First-principles data

We ran B3PW91 on hexagonal WSi₂ and found that its computed E_gap is 0.9 eV. As measured, WSi2 (hexagonal, P6222) has a band gap of 0.4 eV (film, resistivity vs temperature).